Computed values

r2SCAN+rVV10 gives ZnPt4Ir2La2 (No. 12) (remark: doubtful: it includes the strain energy of another functional's geometry) a formation energy from the elements of -0.70 eV/atom.

r2SCAN meta-GGA predicts that a C-for-N substitution (CN) (site 1 of 5) in W2TiCr2N5 (No. 156) (1 in 20) (remark: doubtful: it includes the strain energy of another functional's geometry) has a ΔE_sub of -1.05 eV.